[DFT-PBE] orthorhombic Si5Ge2CSn2 (space group Imm2, orthorhombic) (remark: doubtful: it includes the strain energy of another functional's geometry): enthalpy of formation = 0.32 eV/atom
[PBE+D3(BJ)] trigonal Hf2ZrS6 (space group P-3m1, trigonal): length of lattice vector a = 3.611 Å, c = 17.23 Å
[revPBE] trigonal ordered W0.5Mo0.5S0.5Se1.5 (space group P3m1, trigonal), neutral point defect W_Se (site 2 of 3), 24-atom cell, μi = μi(pure element) (remark: doubtful: it includes the strain energy of another functional's geometry): formation enthalpy = 5.49 eV
[DFT-PBE] WMoSi4 (space group P4/mmm), neutral Mo vacancy, 24-atom cell: mean radial displacement of the defect's first coordination shell (positive outward) = -0.036 Å, greatest distance moved by any host atom = 0.048 Å
[SCAN] orthorhombic platinum digermanide (space group Pnnm, orthorhombic): density of states within about 0.4 eV of the Fermi energy = 0.345 states/eV per atom
[DFT-PBE] cubic ordered AgBr0.75Cl0.25 (space group Pm-3m, cubic): calculated max. energy gap near EF = 0.632 eV, calculated E_gap (HOMO-LUMO) = 0.632 eV
[DFT-PBEsol] In2Ga3As5 (space group C2), (100) surface, 9.2 Å film: ionisation energy = 4.68 eV
[DFT-PBE] diamond-cubic germanium, (110) face, H-capped slab of thickness 10.1 Å: calculated lowest direct bandgap = 0.837 eV
[PET-OMat-S+D3(BJ) (machine-learned potential)] tetragonal B2SbP (space group P-4m2, tetragonal): V/N = 14.4 Å^3/atom
[HSE06@PBE] monoclinic RbBSe3 (space group P2_1/c, monoclinic): calculated band gap = 2.52 eV
[DFT-PBEsol] tetragonal RhNiAs (space group P4/nmm, tetragonal), (100) face, slab thickness = 7.1 Å: mean nearest-neighbour (NN) spacing = 2.350 Å, slab thickness between the outermost nuclei = 5.415 Å, shortest interatomic contact = 2.324 Å
[DFT (r2SCAN)] D03 triiron silicide, (110) face, slab thickness = 9.9 Å (remark: doubtful: it includes the strain energy of another functional's geometry): γ_surf = 2.18 J/m2
[DFT-PBE] monoclinic InGaAlBSb4 (space group Cm, monoclinic), point defect Pb_Ga, 1 in every 4 substituted: density of states within about 0.4 eV of the Fermi energy = 0.151 states/eV per atom
[DFT (r2SCAN)] trigonal ordered CdS0.5Se0.5 (space group P3m1, trigonal), point defect Ag_Cd (site 2 of 6), 16.7% Ag doping: calculated max. energy gap near EF = 0.562 eV, calculated E_gap (HOMO-LUMO) = 0.000 eV
[PBE0@PBE] CuPt-type In0.5Ga0.5P, neutral point defect P_In, supercell of 28 atoms: calculated E_gap (HOMO-LUMO) = 1.277 eV
[DFT-PBEsol] Pt2Ni3Cu, film with its surfaces parallel to the (001) planes, film thickness ca. 12 Å, Miller indices {101} in the underlying tetragonal lattice, Ir substitution at the outermost Ni positions: magnetization M = 0.19 μB per atom